At the optB88-vdW level, a neutral Sn antisite on the Ge site (Sn_{Ge}) in GeSiCSn (space group No. 160) (under -2% of biaxial strain in the (0001) plane (on the ordered crystal's own axes), 28-atom cell) shows a density of states within about 0.4 eV of the Fermi level of 0.071 states/eV per atom.
According to RPBE, a neutral O vacancy (V_{O}) (site 2 of 2) in YIn2AlO6 (space group No. 146) (40-atom cell, from the pure elements) (remark: doubtful: it includes the strain energy of another functional's geometry) has a defect formation energy of 4.14 eV.
According to MACE-MPA-0 (machine-learned potential), a neutral S vacancy (Vac_{S}) (next to 3 Mo) in MoVS4 (space group No. 187) (24-atom cell, from the pure elements) (remark: doubtful: it includes the strain energy of another functional's geometry) has a defect formation energy of 2.11 eV.
According to HSE06@PBE, a neutral Cd interstitial (Cd_{i}) in CdMg2ZnO4 (space group No. 6) (32-atom cell) has a calculated widest gap near the Fermi level of 1.562 eV and a calculated gap between filled and empty levels of 1.562 eV.
At the HSE06@PBE level, MoTeSe (space group C2/m) shows a calculated band gap of 1.18 eV.
At the DFT-PBE level, the (001) surface of alpha-cristobalite GeO2 (space group P41212) (9.1 Å film) shows an ionization energy of 8.09 eV.
At the MACE-MPA-0 (machine-learned potential) level, ScInO3 (space group P-3m1) shows an energy of formation of -2.56 eV/atom.
At the MACE-MPA-0 (machine-learned potential) level, the (110) surface plane of CoNiAl2 (space group No. 123) (6.1 Å film) shows a surface energy of 1.78 J/m2.
At the DFT-r2SCAN level, a neutral Sc-on-Y antisite (7-fold site) in Sc4Y2O9 (space group R3) (60-atom cell, from the pure elements) shows a defect formation energy of 0.26 eV.
According to DFT-PBEsol, NbPO5 (space group No. 129) has a lattice constant a of 6.451 Å and a lattice constant c of 4.069 Å.
At the SevenNet-0 (machine-learned potential) level, InGa2Al2Sb5 (space group No. 160) shows a volume of 31.4 Å³/atom.
At the DFT-r2SCAN level, the (010) surface plane of HgPb2Sn (space group No. 8) (6.8 Å film) (remark: doubtful: it includes the strain energy of another functional's geometry) shows a surface energy of 0.23 J/m2.
According to DFT-PBE, the (110) surface of Pb5SeTe4 (space group I4/mmm) (9.6 Å film) has an ionization energy of 4.19 eV.
According to DFT-PBEsol, the (110) surface of B2 ScAg (space group Pm-3m) (14.4 Å film) has a work function of 3.69 eV.
According to PBE+D3(BJ), a sheet of GaS (space group No. 187) (1 layer) has a hole mass (harmonic mean over directions) of 3.594 m_e.
According to PET-OMat-S (machine-learned potential), SrLaBi (space group I4/mmm) has an energy of formation of -0.74 eV/atom.
According to DFT-PBE, the (100) surface of LaGeSi (space group I-4m2) (4.3 Å film) (remark: doubtful: the gap is so narrow that the bands may be crossed or inverted) has a calculated band gap of 0.02 eV.
According to DFT-r2SCAN, YScB4 (space group Pmmm) has a volume of 11.2 Å³/atom.
According to DFT-r2SCAN, CaAg (space group No. 166) has a density of states within about 0.4 eV of the Fermi level of 0.657 states/eV per atom, a shear modulus (Hill average) of 16.71 GPa, a Young's modulus (Hill average) of 43.99 GPa, a Poisson's ratio (Hill average) of 0.316, a longitudinal speed of sound in a polycrystal of 3.560 km/s and a transverse speed of sound in a polycrystal of 1.845 km/s.
According to rSCAN, W replacing Nb (W_{Nb}) in TaNb2C3 (space group No. 164) (1 in 8) has a density of states within about 0.4 eV of the Fermi level of 0.330 states/eV per atom.
According to PBE0, a neutral O interstitial (O_{i}) in ordered Ge0.25Si0.75O2 (space group No. 47) (36-atom cell) has a calculated widest gap near the Fermi level of 6.523 eV and a calculated gap between filled and empty levels of 6.523 eV.
At the DFT-PBE level, the (110) surface plane of TiS2 (space group No. 122) (5.7 Å film) shows an electron affinity of 5.39 eV.
At the DFT-PBEsol level, a neutral Cu vacancy (V_{Cu}) in Mn6FeCu (space group No. 200) (32-atom cell, from the pure elements) (remark: doubtful) shows a defect formation energy of 0.93 eV.
According to DFT-PBE, a (100) film of CaN2 (about 9 Å thick, with Ba for the outermost Ca) has a calculated band gap of 0.00 eV.